{"formula": "FeRh4AgGa2", "sg": "P4/mmm", "xc": "r²SCAN", "density of electronic states at εF [per eV per atom]": 0.34}